DFT results

gaseous PtMe2(PMe3), name: dimethyl(trimethylphosphine)platinum
functional: ωB97M-V//ωB97X-D3(BJ)
rms radius of the added electron's orbital at the anion equilibrium geometry: 2.4 Å